First-principles data

When heavily Ta-doped ZnO (P6₃mc) at a doping level of 5.9×10²⁰ cm⁻³ (1.39% of Zn replaced) (periodic dopant array, charge state q = 0, cell fixed to the undoped r2SCAN lattice, local symmetry 3m, no SOC) is calculated with r²SCAN (remark: the same calculation in HSE06 missed its lab check; another form is close in energy, and other methods may prefer it), the computed change in the band gap (undoped host with as many electrons in jellium) is -0.012 eV, the rise of the absorption edge (undoped host with as many electrons in jellium) is 0.947 eV, the optical effective mass (undoped host with as many electrons in jellium) is 0.395 m_e and the unscreened plasma energy (undoped host with as many electrons in jellium) is 1.43 eV. When the second transition state in the aqueous cleavage of the Si-O bond of Si(C(CH3)3)(CH3)2-OSiH3 (a cluster model of a silylated oxide or low-k film) by OH⁻ (3 further explicit waters, etchant at 1 mol/L, associative path; at this point: Si-O breaks) is calculated with B3LYP-D4/C-PCM, the Si-O distance (bond to the leaving group) is 2.234 Å and the magnitude of the imaginary frequency is 108 cm-1. When an O atom (bonded to 2 Ga and 1 Zn; to 1 In, 2 Ga and 1 Zn without the defect; 3.91 Å from the defect) at interstitial H (charge -1; as a hydroxyl; nearest metals Zn at 2.6 Å, Zn at 2.6 Å, In at 2.6 Å, In at 2.8 Å and In at 2.8 Å) in amorphous In-Ga-Zn oxide (In:Ga:Zn = 2:1:3) is calculated with HSE06 on r²SCAN geometries (remark: such values missed their lab check; a learned potential made the glass; it may ionize in a larger cell; metals trap two of the electrons, and in HSE06 such forms are almost never as stable as charge +1; includes a lasting rearrangement of the glass), the quadrupole coupling C_Q of ¹⁷O is 4.36 MHz. When Ti occupying Ni sites at the coincidence-lattice interface of NiAl(110) against Ta-terminated TaN(0001) (WC structure) (A = 1.51 nm² per solute, coincidence lattice of 13:20 surface meshes, azimuthal rotation 16.1°, TaN strained by 1.5% and -0.6%) is calculated with r²SCAN (remark: this method missed its lab check; an idealized interface, with no sites tried inside the TaN; the host has moments that may be an artifact; the conductor would break within itself first), the Rice-Wang change in the work of separation per solute atom (negative if embrittling) (solute on the TaN fracture surface) is -0.15 eV and the change in the work of separation per area (solute on the TaN fracture surface) is -0.02 J/m². We ran HISS on a tellurium interstitial in zinc-blende cadmium telluride (F-43m, no. 216) (total magnetic moment 0 μB for q = +2 and 1 μB for q = +1) (remark: the same atoms are lower as another defect; this method missed its lab check) and found that its transition level above valence band (+2/+1) is 0.21 eV and its transition level below conduction band (+2/+1) is 1.64 eV. When the band of the skeletal bend at C bonded to O, two Ru and W (mixed with the skeletal bend at C bonded to O and W; skeletal bend at W bonded to five C and four Ru; the highest in wavenumber of 3 such; one mode per cell) at the reacting site after the step W(CO)6 → W(CO)5* + CO* on bare (0001)-oriented Ru (A_cell = 1.0 nm²) is calculated with r²SCAN+rVV10 (remark: such values missed their lab check in r2SCAN+rVV10; the product may have lower forms), the harmonic wavenumber is 528 cm-1. When a bilayer of GaSe-type GaInS2 (S-In-Ga-S from the bottom) on PtSe2 in AbC AccA stacking (stacking listed bottom to top, anions in uppercase, layers strained to a common in-plane lattice constant) is calculated with HSE06-D3(BJ) on r²SCAN+rVV10 geometries (remark: not checked against measurements), the electrostatic potential step (vacuum above minus below) is 509.2 mV. We ran ωB97M-V/SMD//B3LYP-D4 with 12 explicit outer waters on the solution-phase equilibrium [CeF5(H2O)2]⁻ ⇌ [CeF5(OH)]²⁻ + H2O + H⁺ in water (remark: this method missed its lab check; the method's mean absolute error on like measurements is 1.6 log units) and found that its pKa at 25 °C is 9.1 and its standard Gibbs energy of reaction at 25 °C is 51.7 kJ/mol. When Li on Zn's site next to Si on Ga's site in InGaZnO4 (P2/m) (with its cations ordered, net spin 1 μB at charge +1 and 0 μB at charge 0) is calculated with HSE06 + one-dimensional multiphonon theory (remark: from an extrapolated curve; such values missed their lab check badly, and real capture can be far faster), the direct multiphonon capture cross-section at 300 K (hole capture at charge 0) is 1.4e-18 cm², the direct multiphonon capture cross-section at 150 K (hole capture at charge 0) is 3e-20 cm², the direct multiphonon capture cross-section at 450 K (hole capture at charge 0) is 6.5e-18 cm², the direct multiphonon capture coefficient at 300 K (hole capture at charge 0) is 1.1e-11 cm³/s and the activation energy of the capture cross-section near 300 K (hole capture at charge 0) is 0.12 eV. We ran r²SCAN on HSE06 geometries on N on O's site next to Sr on La's site in hexagonal La2O3 (P-3m1) (charge +3, spin 1/2, on the O site with 4 La at a mean 2.39 Å, about C1 symmetry, nucleus: Sr with 7 O at 2.42 to 2.86 Å and 1 N at 2.66 Å, part of the defect, 2.66 Å from the atom with the most spin) (remark: the isotropic part lacks core polarization) and found that its isotropic ⁸⁷Sr hyperfine coupling a is -4.33 MHz and its axial ⁸⁷Sr hyperfine coupling b (A∥ = a + 2b) is -0.45 MHz. When an ordered monolayer of the phosphonic acid C6H6F9O3P (R-PO(OH)2 → RPO3H* + H*, R = 1H,1H,2H,2H-perfluorohexyl, H* on a surface anion) on bare m-WO3(001) surface (1-molecule cell, 1.84 molecules/nm²) is calculated with optB88-vdW on rev-vdW-DF2 geometries (remark: not checked against measurements; protons moved, so the layer isn't quite the equation's product), the reaction energy per molecule (from the uncoated surface and the gas, negative if favourable) is -2.87 eV. When the reaction Al(N(CH3)2)2(acac)* → Al(N(CH3)2)(acac)* + N(CH3)2* on Al-terminated NiAl(100) (acac: acetylacetonate) is calculated with rev-vdW-DF2 (remark: this method missed its lab check), the activation barrier from the adsorbed reactant is 0.58 eV and the energy of the transition state relative to the gas-phase reactant is -3.53 eV. When trigonal hafnium disulfide (HfS2) (P-3m1, no. 164) (1T polytype, shear on the (0001) plane along [1-100], all other stress components relaxed) is calculated with r²SCAN+rVV10 (remark: the indices depend on the axes' setting, which may be turned 180° about c from the usual one), the volume change (at 10.5% shear strain) is 1.4 % and the volume change (at 14% shear strain) is 2.0 %. When the intermediate in the aqueous cleavage of the Si-O bond of Si(CH2SiH3)(OH)2-OSiH3 (a cluster model of a low-k film or a silane's monolayer) by HF2⁻ (3 further explicit waters, etchant at 1 mol/L, associative path; at this point: adduct) is calculated with ωB97M-V/SMD//B3LYP-D4, the Si-O Wiberg bond order (bond to the leaving group) is 0.52, the intrinsic atomic orbital charge on the central Si is 1.80 e, the intrinsic atomic orbital charge on the leaving O is -1.02 e and the Si-F Wiberg bond order (new bond) is 0.41. We ran PBEsol ΔSCF on r²SCAN+rVV10 geometries on a C atom (in C4F5; bonded to F and 2 C, and to N of the surface) of reacted octafluorocyclobutane (split into C4F5 (on N and Si) and 3 × F (on Si)) on bare β-Si3N4(0001) (coverage 0.67 per nm²) (remark: its lab check passed, but had no case like this; the surface is metastable, as it has a lower form; other products may be lower) and found that its core-level C 1s binding energy (from the vacuum level of the adsorbate-free surface, calibrated to one measured line) is 294.79 eV. We ran r²SCAN+rVV10 on one NH3 molecule in GeSe2 in the amorphous state (at one cell's bottleneck, in a ring of 10 Ge and 10 Se atoms, centred 2.37 Å from the nearest atom of the undisturbed glass, closest contact N to Se 2.65 Å, at the transition state) (remark: a learned potential made the glass; the top is approximate, as no saddle converged) and found that its harmonic wavenumber of the guest with the glass held still (7th highest mode) is 440 cm-1, its harmonic wavenumber of the guest with the glass held still (8th highest mode) is 300 cm-1, its harmonic wavenumber of the guest with the glass held still (9th highest mode) is 250 cm-1, its harmonic wavenumber of the guest with the glass held still (10th highest mode) is 170 cm-1 and its harmonic wavenumber of the guest with the glass held still (11th highest mode) is 150 cm-1.